trigonal MoSnPtS6 in P312, two-dimensional crystal, 1 monolayer / r²SCAN (remark: doubtful: the cells may differ in a second way, such as a distortion that only some of them made, so their differences needn't come from the stated change) / ionization potential 6.02 eV
rhombohedral Y8Si3Te3Se in R-3m, neutral Si vacancy (V_Si), 30-atom host supercell / r²SCAN / DOS within ~0.4 eV of EF 0.445 states/eV per atom
tetragonal PbSnIn2Pt4Ba4Ge8 in I4mm / rev-vdW-DF2 (remark: doubtful: it includes the strain energy of another functional's geometry) / energy of mixing ΔE_mix (reference states: Ba2Pt2InSnGe4 and Ba2Pt2InPbGe4, both in space group P4mm) 0.409 meV per atom
Cs2BaCd2O4 in C2/m, (010) surface, 4.0 Å film / SCAN+rVV10 / ionization potential 3.20 eV
bcc Nb / r²SCAN / incompressibility 176 GPa [expt.: bulk modulus 170.7 GPa (bcc, 298 K)]
V6GaPd in Pm-3 / PBEsol+DMFT / maximum PM-phase persistent d-shell moment 0.445 Bohr magnetons / largest unscreened (instantaneous) d-shell local moment 1.948 Bohr magnetons / quasi-particle mass in units of the bare band mass 1.444
ZrS2Br2, neutral Zr vacancy (V_Zr) in a sheet, 30-atom host supercell / r²SCAN / ionization potential 6.34 eV
monoclinic CuIr3 in C2/m, neutral Ir vacancy (V_Ir) (next to 3 Cu and 9 Ir), 36-atom host supercell / GGA-PBEsol / DOS within ~0.4 eV of EF 0.978 states/eV per atom